## tetragonal ordered In0.5Al0.5P (space group P-4m2), vanadium substitutional on Al
HSE06 results
remark: this method missed its lab check on levels
ZPL position for hole capture by a center of charge -1: 1.54 eV
reorganisation energy λ for hole capture by a centre of charge -1: 0.24 eV
avg. phonon energy (h⁺ capture at q = -1): 33 meV
lower bound to the Huang-Rhys S factor for hole capture at a centre in charge state -1: 7.2
classical barrier ΔEb for non-radiative hole capture in the -1 charge state: 1.79 eV
photoluminescence peak energy for radiative recombination of a valence-band hole with the defect in charge state -1: 1.30 eV

## Al8SbAs7 (space group F-43m), interstitial Ni, an ordered alloy
HSE06 results
remark: a lower state may be missing; this method missed its lab check on levels
zero-phonon line for electron capture in charge state +1: 0.94 eV
Franck–Condon shift for electron capture at charge +1: 0.23 eV
emission maximum assuming radiative electron capture by a center of charge +1: 0.71 eV
PL band width W(300 K) for electron capture by the +1 state: 0.28 eV

## cubic ordered Mg0.25Zn0.75Se (space group P-43m), N_{Se} center, atomically ordered alloy
HSE06 results
remark: a lower state may be missing; a charge may not be stable; not checked against measurements
zero-phonon line for electron capture in charge state 0: 2.47 eV
Franck–Condon shift for electron capture at charge 0: 1.94 eV
mean phonon energy Eph for capture of an electron by the 0 charge state: 15 meV
HR factor S, lower limit (e⁻ capture, charge state 0): 129.6
classical barrier for electron capture by multiphonon emission at a center of charge 0: 0.04 eV

## monoclinic As2Se3 (space group P21/c), Ni on As's site, on the 4e site with 3 Se neighbours at a mean 2.42 Å
r²SCAN+rVV10 with HSE06 band edges results
remark: this method missed its lab check on levels
zero-phonon line for electron capture in charge state 0: 1.27 eV
Franck–Condon shift for electron capture at charge 0: 0.19 eV
mean phonon energy Eph for capture of an electron by the 0 charge state: 21 meV
HR factor S, lower limit (e⁻ capture, charge state 0): 9.1
classical barrier for electron capture by multiphonon emission at a center of charge 0: 1.55 eV
PL band width W(300 K) for electron capture by the 0 state: 0.24 eV

## stibnite Sb2S3 (space group Pnma), Au on Sb's site, on the 4c site with 6 S neighbours at a mean 2.84 Å
DD-RSH-CAM results
remark: a charge may not be stable
zero-phonon line for electron capture in charge state -1: 1.10 eV
Franck–Condon shift for electron capture at charge -1: 0.63 eV
mean phonon energy Eph for capture of an electron by the -1 charge state: 18 meV
HR factor S, lower limit (e⁻ capture, charge state -1): 34.8
classical barrier for electron capture by multiphonon emission at a center of charge -1: 0.08 eV
emission maximum assuming radiative electron capture by a center of charge -1: 0.46 eV

## MgZnSe2 (space group P-4m2), vanadium (V, which isn't a vacancy) on Zn's site, an ordered alloy
DD-RSH-CAM results
remark: this method missed its lab check on levels
zero-phonon line for electron capture in charge state +1: 2.15 eV
Franck–Condon shift for electron capture at charge +1: 0.58 eV
mean phonon energy Eph for capture of an electron by the +1 charge state: 28 meV
HR factor S, lower limit (e⁻ capture, charge state +1): 20.8
classical barrier for electron capture by multiphonon emission at a center of charge +1: 1.07 eV
emission maximum assuming radiative electron capture by a center of charge +1: 1.57 eV

## 2H-molybdenum diselenide (space group P6_3/mmc), Co_{i} center
DD-RSH-CAM results
remark: a lower state may be missing; this method missed its lab check on levels
zero-phonon line for electron capture in charge state +2: 0.73 eV
Franck–Condon shift for electron capture at charge +2: 0.06 eV
emission maximum assuming radiative electron capture by a center of charge +2: 0.67 eV
PL band width W(300 K) for electron capture by the +2 state: 0.13 eV

## zinc-blende ZnS, P_{Zn} center
HSE06 results
ZPL position for hole capture by a center of charge 0: 1.91 eV
reorganisation energy λ for hole capture by a centre of charge 0: 1.03 eV
avg. phonon energy (h⁺ capture at q = 0): 17 meV
lower bound to the Huang-Rhys S factor for hole capture at a centre in charge state 0: 59.2
classical barrier ΔEb for non-radiative hole capture in the 0 charge state: 0.19 eV
photoluminescence peak energy for radiative recombination of a valence-band hole with the defect in charge state 0: 0.88 eV